First-principles data

rVV10 run on hcp Ar (P63/mmc) finished: B0 = 5 GPa [measured: Ar (fcc, Fm-3m): bulk modulus = 2.67 GPa (low temperature)]